Calculated properties

crystal	system	method	remark	work function of the uncoated surface [eV]
bare Al(111)	ordered monolayer of the amine C18H39N (R-NH2 → RNH2*, R = octadecyl), 3.63 molecules per nm², 1 per cell	BEEF-vdW on rev-vdW-DF2 geometries	not checked against measurements	4.29
clean Ir(111)	ordered monolayer of the thiol C11H25NS (R-SH → RS* + ½ H2, R = 11-aminoundecyl), packing density 3.93 molecules/nm², 1 per supercell	r2SCAN+rVV10 on rev-vdW-DF2 geometries	not checked against measurements	5.63